Simulation summary

Be$_2$B$_7$N$_7$Te$_2$ (P3) by r²SCAN => V/N 12.7 Å³ per atom
Hf$_{21}$TlC$_{14}$Sb$_{13}$N (R3) by r²SCAN => V/N 20.7 Å³ per atom